## rock-salt KF, (001) surface plane, 8.1 Å slab
GGA-PBE results
ionization energy: 5.99 eV
experimental value: KF (Fm-3m): ionisation energy = 10.44 eV (photoelectric threshold)

## delafossite YCuO2 [R-3m], Zn substituting for Cu, 1 in 7
GGA-PBEsol results
net spin moment of the cell: 0.912 μB
largest spin moment on one atom: 0.091 μB

## monoclinic SnGeSSe3 [No. 8], free-standing 2D crystal, thickness 1 layer
revPBE+D3(BJ) results
remark: doubtful
ionization energy: 5.85 eV

## orthorhombic Fe2CoPt [No. 71], (010) surface plane, 6.4 Å slab
DFT-LDA results
remark: doubtful: it includes the strain energy of another functional's geometry
surface energy: 2.41 J/m2

## rock-salt CsCl [Fm-3m], (001) surface, 13.8 Å film
GGA-PBEsol results
surface energy: 0.10 J/m2

## monoclinic ZrSnSe4 [No. 10], free-standing 2D crystal, thickness 1 layer
DFT-LDA results
cleavage energy: 0.31 J/m2

## orthorhombic ZrTiSi4 [No. 38], (010) surface plane, 5.4 Å slab
GGA-PBE results
density of states within about 0.2 eV of the Fermi level: 0.769 states/eV per atom

## trigonal MgCdS2 [No. 156], neutral Mg antisite on the Cd site, pure-element reservoirs, 36-atom supercell
PBEsol+D3(BJ) results
remark: doubtful: it includes the strain energy of another functional's geometry
defect formation energy: -1.59 eV